Simulation summary

cubic HoPdBi (F-43m, no. 216) was studied in BEEF-vdW, where its net spin moment equals 1.19 μB/atom.
The (010) facet of orthorhombic BaMgSi (Pnma, no. 62) (7.1 Å film) was studied in rMS-RPBEl, where its VBM depth below vacuum equals 2.87 eV.
Within r²SCAN, a neutral Ga-on-Sc antisite (next to 3 C) in Sc4Ga2CN (P-3m1) (32-atom cell) is found to have an average displacement of first-nearest-neighbor atoms away from the defect site of 0.018 angstrom and a largest atomic shift in the host crystal of 0.242 angstrom.
Within DFT-LDA, a neutral vacant Ca site in tetragonal CaMgSn₆ (P4/mmm, no. 123) (32-atom cell) is found to have a DOS near EF (about ±0.4 eV) of 0.467 states/eV per atom.
Within GGA-PBEsol, cubic Mo₄CrW₃Mn₄Al₄ (P-43m, no. 215) (remark: not the ground state) is found to have a net spin moment of 0.44 μB/atom.
Within SG4, the (11-20) surface of In5NAs3Sb (R3m) (6.3 Å film) is found to have a CBM depth below vacuum of 4.22 eV.
Within r2SCAN+D3(BJ), triclinic Se₃S₅ (P1, no. 1) is found to have an E_form of -0.02 eV/atom.
Within DFT-LDA, the (101) facet of tetragonal IrNi₄ (I4/m, no. 87) (9.0 Å film) (remark: doubtful: the smearing may have much effect on the result) is found to have a net spin moment of 0.22 μB/atom.
The (100) facet of tetragonal Pu₂Pd₂In (P4/mbm, no. 127) (3.7 Å film) was studied in GGA-PBEsol (remark: not the ground state), where its surface energy σ equals 1.33 J m⁻².
The (010) facet of monoclinic Zr₂CoGa (P2₁/m, no. 11) (5.6 Å film) was studied in r²SCAN, where its DOS near EF (about ±0.2 eV) equals 0.992 states/eV per atom.
YSc3Al4O12 (Pm) was studied in GGA-PBEsol, where its harmonic mean of the directional hole effective masses equals 1.090 m_e, its Voigt–Reuss–Hill shear modulus equals 120.3 GPa, its isotropic Young's modulus in the Voigt–Reuss–Hill (VRH) scheme equals 304.2 GPa, its highest zone-center phonon frequency of the computed cell equals 717.2 cm⁻¹, its mixing enthalpy with respect to Pnma ScAlO₃ and Pnma YAlO₃ equals 11.77 meV/atom and its Poisson's ratio νH in the Hill approximation equals 0.264.
Within N12, a Nb-for-Sn substitution (next to 4 S and 2 Te) in a sheet of ordered SnS₁.₅Te₀.₅ (1 in 12) (remark: doubtful: it includes the strain energy of another functional's geometry) is found to have a substitution energy E_sub of -0.76 eV.